{"formula": "AlTi4Se4S4", "sg": "F-43m", "xc": "r²SCAN", "nearest-neighbour bond length d(Ti–S) [Å]": 2.37, "nearest-neighbour bond length d(Al–Se) [Å]": 2.39}
{"formula": "YScNi2", "sg": "P4/mmm", "xc": "r²SCAN", "nearest-neighbour bond length d(Sc–Ni) [Å]": 2.72, "nearest-neighbour bond length d(Y–Ni) [Å]": 2.93}
{"formula": "Mg5ZrPd6", "sg": "Immm", "xc": "r²SCAN", "nearest-neighbour bond length d(Zr–Pd) [Å]": 2.74, "nearest-neighbour bond length d(Mg–Pd) [Å]": 2.75}
{"formula": "MgO6RhY2", "sg": "R3", "xc": "r²SCAN", "nearest-neighbour bond length d(Rh–O) [Å]": 2.00, "nearest-neighbour bond length d(Mg–O) [Å]": 2.02, "nearest-neighbour bond length d(Y–O) [Å]": 2.23}
{"formula": "BaPtSb", "sg": "I41md", "xc": "r2SCAN+rVV10", "nearest-neighbour bond length d(Pt–Sb) [Å]": 2.65, "nearest-neighbour bond length d(Ba–Pt) [Å]": 3.49}
{"formula": "CuO4PdSr2", "sg": "P4/mmm", "xc": "r²SCAN", "nearest-neighbour bond length d(Cu–O) [Å]": 1.93, "nearest-neighbour bond length d(Pd–O) [Å]": 2.05, "nearest-neighbour bond length d(Sr–O) [Å]": 2.63}
{"formula": "NiPt3Al", "sg": "Cmcm", "xc": "r²SCAN", "nearest-neighbour bond length d(Pt–Al) [Å]": 2.58, "nearest-neighbour bond length d(Ni–Pt) [Å]": 2.59}
{"formula": "Ir2Ti", "sg": "C2/m", "xc": "r²SCAN", "nearest-neighbour bond length d(Ti–Ir) [Å]": 2.66}
{"formula": "Ba2HoPaSb4", "sg": "P2/m", "xc": "r2SCAN+rVV10", "nearest-neighbour bond length d(Pa–Sb) [Å]": 3.05, "nearest-neighbour bond length d(Ho–Sb) [Å]": 3.12, "nearest-neighbour bond length d(Ba–Sb) [Å]": 3.46}
{"formula": "ClLuO3Ra2", "sg": "P4/nmm", "xc": "r²SCAN", "nearest-neighbour bond length d(Lu–O) [Å]": 2.08, "nearest-neighbour bond length d(Ra–O) [Å]": 2.68, "nearest-neighbour bond length d(Lu–Cl) [Å]": 3.16}
{"formula": "Ir2RhZr", "sg": "P4/mmm", "xc": "r²SCAN", "closest Ir–Ir contact distance [Å]": 2.78, "nearest-neighbour bond length d(Zr–Rh) [Å]": 2.78}
{"formula": "Au5La", "sg": "F-43m", "xc": "r²SCAN", "closest Au–Au contact distance [Å]": 2.77, "nearest-neighbour bond length d(La–Au) [Å]": 3.27}
{"formula": "O5PuSb", "sg": "C2/c", "xc": "r²SCAN", "nearest-neighbour bond length d(Pu–O) [Å]": 1.92, "nearest-neighbour bond length d(Sb–O) [Å]": 1.93}
{"formula": "C11H8AuCl2N", "sg": "Cc", "xc": "r2SCAN+rVV10", "nearest-neighbour bond length d(H–C) [Å]": 1.08, "nearest-neighbour bond length d(N–C) [Å]": 1.34, "closest C–C contact distance [Å]": 1.38, "nearest-neighbour bond length d(Au–C) [Å]": 2.02, "nearest-neighbour bond length d(Au–Cl) [Å]": 2.29}
{"formula": "Sr2MnSnO6", "sg": "P4/mmm", "xc": "r2SCAN+U", "nearest-neighbour bond length d(Mn–O) [Å]": 1.86, "nearest-neighbour bond length d(Sn–O) [Å]": 1.97, "nearest-neighbour bond length d(Sr–O) [Å]": 2.70}
{"formula": "FeIrPt2", "sg": "Cmmm", "xc": "r²SCAN", "nearest-neighbour bond length d(Fe–Ir) [Å]": 2.71, "closest Pt–Pt contact distance [Å]": 2.71}
{"formula": "C20H16CoN6O10", "sg": "P-1", "xc": "r2SCAN+rVV10", "nearest-neighbour bond length d(Co–O) [Å]": 2.03}
{"formula": "GeLiRh2", "sg": "Fm-3m", "xc": "r²SCAN", "nearest-neighbour bond length d(Li–Rh) [Å]": 2.54, "nearest-neighbour bond length d(Rh–Ge) [Å]": 2.54}
{"formula": "C17H14O3S2", "sg": "P-1", "xc": "r2SCAN+rVV10", "nearest-neighbour bond length d(C–H) [Å]": 1.08, "nearest-neighbour bond length d(C–O) [Å]": 1.21, "closest C–C contact distance [Å]": 1.36, "nearest-neighbour bond length d(C–S) [Å]": 1.75}
{"formula": "BaGeIn2", "sg": "Cmcm", "xc": "r²SCAN", "nearest-neighbour bond length d(In–Ge) [Å]": 2.70, "nearest-neighbour bond length d(Ba–In) [Å]": 3.58}
{"formula": "B2Ce2Ir5", "sg": "R-3m", "xc": "r²SCAN", "nearest-neighbour bond length d(Ir–B) [Å]": 2.14, "closest Ir–Ir contact distance [Å]": 2.70, "nearest-neighbour bond length d(Ce–Ir) [Å]": 3.10}
{"formula": "Ag2CuPt", "sg": "Pmm2", "xc": "r²SCAN", "nearest-neighbour bond length d(Pt–Cu) [Å]": 2.65, "nearest-neighbour bond length d(Pt–Ag) [Å]": 2.72, "nearest-neighbour bond length d(Cu–Ag) [Å]": 2.77}
{"formula": "Au5Ca2Ga3", "sg": "P-4m2", "xc": "r²SCAN", "nearest-neighbour bond length d(Au–Ga) [Å]": 2.46, "closest Ga–Ga contact distance [Å]": 2.59, "closest Au–Au contact distance [Å]": 2.81, "nearest-neighbour bond length d(Ca–Au) [Å]": 3.14}
{"formula": "CaYNiSe3", "sg": "C2/m", "xc": "r²SCAN", "nearest-neighbour bond length d(Ni–Se) [Å]": 2.41, "nearest-neighbour bond length d(Y–Se) [Å]": 2.84, "nearest-neighbour bond length d(Ca–Se) [Å]": 3.00}